Computed values

| Crystal | Symmetry | Case | Theory | Remark | Result |
|---|---|---|---|---|---|
| Ta3Mo | Fm-3m | (110) surface, 4.6 Å film | GGA-PBEsol | - | surface energy 2.74 J/m² |
| orthorhombic Zr₅Ge₂Sb | No. 69 | neutral Zr_Ge, supercell of 32 atoms | GGA-PBEsol | - | density of states within about 0.4 eV of the Fermi level 0.790 states/eV per atom |
| stannite CFTS | - | - | HSE03 | not the ground state | largest spin moment on one atom 3.374 μB |
| Li6AsSb | P-6m2 | (11-20) surface, 11.2 Å film | HSE | - | electron affinity 3.18 eV |
| tetragonal VPt₁₄Zn | No. 123 | - | r2SCAN+D3(BJ)-ATM | - | density of states within about 0.4 eV of the Fermi level 1.039 states/eV per atom |
| tetragonal Co₈Ge | No. 139 | neutral Cᵢ, supercell of 27 atoms | r2SCAN+rVV10 | - | density of states within about 0.4 eV of the Fermi level 0.855 states/eV per atom; spin polarisation near the Fermi level -63.67 %; net spin moment of the cell 38.73 μB; largest spin moment on one atom 1.907 μB |
| Ti₃Ir₂NiIn₂Al | - | (010) surface slab, slab thickness of about 13 Å, indexed in the ordered cell, In atoms nearest the surface replaced with Ga | r²SCAN | - | work function 4.28 eV |
| tetragonal TiRhPtAu(100) surface | No. 119 | 5.9 Å thick | PET-MAD-S 1.6 (machine-learned potential) | - | surface energy 2.15 J/m² |